## Hf$_4$NbN$_5$ [I4/m, no. 87], compare: mixture
PBEsol against the same mixture relaxed again results
PBEsol energy relative to the mixture of competing phases: 30 meV atom⁻¹

## Heusler Au$_2$ZrIn, compare: mixture
PBEsol against the same mixture relaxed again results
PBEsol energy relative to the mixture of competing phases: 10 meV atom⁻¹

## CaCu$_3$Ir$_4$O$_{12}$ [Im$\bar{3}$, no. 204], compare: mixture
PBEsol against the same mixture relaxed again results
PBEsol energy relative to the mixture of competing phases: 62 meV atom⁻¹

## chalcopyrite MgSnSb$_2$, compare: mixture
PBEsol against the same mixture relaxed again results
PBEsol energy relative to the mixture of competing phases: 52 meV atom⁻¹

## In$_{32}$P$_{31}$N [P$\bar{4}$3m, no. 215], compare: mixture
PBEsol against the same mixture relaxed again results
PBEsol energy relative to the mixture of competing phases: 21 meV atom⁻¹

## ZrIrZn [Cmcm, no. 63], compare: mixture
PBEsol against the same mixture relaxed again results
PBEsol energy relative to the mixture of competing phases: -107 meV atom⁻¹

## cubic pyrochlore cadmium pyroniobate, compare: mixture
PBEsol against the same mixture relaxed again results
PBEsol energy relative to the mixture of competing phases: 14 meV atom⁻¹

## ZrTaN [P4/nmm, no. 129], compare: mixture
PBEsol against the same mixture relaxed again results
PBEsol energy relative to the mixture of competing phases: 28 meV atom⁻¹